Simulation summary

| Crystal | Symmetry | Functional | Remark | Bulk modulus [GPa] |
|---|---|---|---|---|
| AlGa7Te3Se5 | P3m1 | BEEF-vdW | - | 19 |
| CuPd3 | P6_3/mmc | LDA | - | 217 |
| SnNi2La2 | P4/mbm | PET-OMat-S (machine-learned potential) | - | 67 |
| Ag8Ga3 | C2/m | MACE-MPA-0 (machine-learned potential) | - | 71 |
| Sn3ZnRh4Sr2 | P-4m2 | PET-OMat-S (machine-learned potential) | - | 89 |
| InNiPdMg | F-43m | MACE-MPA-0 (machine-learned potential) | - | 106 |
| Rb3TeF | Pm-3m | PET-MAD-S 1.6+D3(BJ) (machine-learned potential) | - | 22 |
| Pb2IrCoNb2 | P-4m2 | SevenNet-0 (machine-learned potential) | - | 142 |
| Ga2IrO6 | Pnnm | PBEsol | - | 135 |
| K5AuO2Te | P4/mmm | PBEsol | - | 25 |
| Sn2In2RuMn | P42_12 | MACE-MPA-0 (machine-learned potential) | - | 71 |
| TiZr2Si2 | P4/mbm | PBEsol | - | 147 |
| Zr4CO | P2/m | r²SCAN | - | 146 |
| ZnMgSiGeP4 | I-4 | PBEsol | - | 80 |
| AuAg3Ta8 | P1 | EAM (force field) | doubtful: it relaxed to a cell whose proportions differ from the given one's by over 8% | 155 |
| LiPtCaSr | Cm | PET-OMat-S (machine-learned potential) | - | 21 |
| AlInTe3 | Cc | PBEsol | - | 23 |
| Ir9ZrHf2 | P4/mmm | PET-OMat-S (machine-learned potential) | - | 268 |
| In3CuRh2La3 | P-62m | PBEsol | - | 88 |
| Na2InGaS4 | I-4 | SevenNet-0 (machine-learned potential) | doubtful: it relaxed to a cell whose proportions differ from the given one's by over 8% | 32 |
| SrCaIrPtSn4 | Amm2 | SevenNet-l3i5 (machine-learned potential) | - | 59 |
| Cr3Hf3As2P | P-6 | MACE-MPA-0 (machine-learned potential) | doubtful: it relaxed to a cell whose proportions differ from the given one's by over 8% | 156 |
| Al3In2P2As3 | Imm2 | SevenNet-0 (machine-learned potential) | - | 63 |
| AlGaPAs | I-4m2 | GFN1-xTB (tight binding) | - | 80 |